DFT results

compound, case, theory, remark, "vacuum level (VL) shift due to the adsorbate, referenced to the adsorbate-free surface [eV]"
bare β-Si3N4(10-10), "reacted acetic acid (split into C2H3O2 (on Si) and H (on N)), coverage 0.76 per nm²", r²SCAN on r²SCAN+rVV10 geometries, other products may be lower, -1.45